DFT results

According to PBE+D3(BJ), the neutral O interstitial (Oᵢ) in ordered Cd₀.₅Mg₀.₅S in P3m1, #156 (pure-element reservoirs, 36-atom supercell) (remark: doubtful: it includes the strain energy of another functional's geometry) has an E_f of -0.86 eV.